When an S atom (in F2S; bonded to 2 F, and to Ge of the surface) of reacted SF4 (split into F2S (on Ge) and 2 × F (on Ge)) on Ge(100)-p(2×2) (clean, buckled dimers) (coverage 0.78 per nm²) is calculated with r²SCAN ΔSCF on r²SCAN+rVV10 geometries (remark: not checked against measurements; other products may be lower), the S 2p3/2 BE shift, initial-state part (reference: S bonded to 4 F in gas-phase SF4) is -2.14 eV.